A Zn atom (bonded to 4 O; 3.02 Å from the defect) at an O vacancy holding one H (charge +1; as H on metal; the missing O was bonded to 2 Ga and 1 Zn; nearest metals Ga at 1.8 Å, Ga at 1.9 Å, Zn at 2.6 Å, Zn at 3.0 Å and Zn at 3.2 Å) in a-InGaZnO4 at a low density of 5.24 g/cm³ was studied in LAK on r2SCAN geometries (remark: such values missed their lab check; a learned potential made the glass; the sign means little, as η is near 1), where its QCC C_Q for Zn-67 equals -18.9 MHz. The etch step (*O)SiF3 + H2O(g) → *OH + SiF3(OH)(g) (H2O breaking the last Si-O back bond; once the site has reacted with 2 HF) on (101) face of low cristobalite (SiO2) bearing 4.9 F atoms per nm² (simulation cell of 1.63 nm²) was studied in r2SCAN+rVV10, where its highest occupied orbital energy of the initial slab on the absolute vacuum scale equals -9.17 eV, its lowest unoccupied level of the slab relative to the vacuum level before reaction equals -2.26 eV and its change in outward dipole moment per cell from the initial surface to the transition state equals 0.06 e Å.